When an O atom (bonded to 2 In and 1 Ga; 2.74 Å from the defect) at an O vacancy (charge +2; the missing O was bonded to 2 Ga and 1 Zn; nearest metals Zn at 1.6 Å, Ga at 2.3 Å, Ga at 2.3 Å, Ga at 2.6 Å and Ga at 3.2 Å) in amorphous InGaZnO4 is calculated with HSE06 on r²SCAN geometries (remark: such values missed their lab check; a learned potential made the glass), the C_Q(¹⁷O) is 4.18 MHz.